1. Cu2SnGeO6 (Pmm2), -1.5% biaxial strain in the (001) plane: PBEsol+D3(BJ) density of states within about 0.2 eV of the Fermi level 0.482 states/eV per atom
2. TaSc₂C₂ (C2/c): r2SCAN+SOC density of states within about 0.2 eV of the Fermi level 0.356 states/eV per atom